Computed values

| compound | space group | case | method | average DOS within approximately ±0.4 eV of the Fermi level [states/eV per atom] | spin polarization near EF [%] | total magnetic moment per cell [μ_B] | maximum site-projected spin moment [μ_B] |
|---|---|---|---|---|---|---|---|
| AgCo | P-3m1, trigonal | Ni_Co center (3-fold site), with 6.25% nickel | DFT-LDA | 1.011 | -67.03 | 24.6 | 1.637 |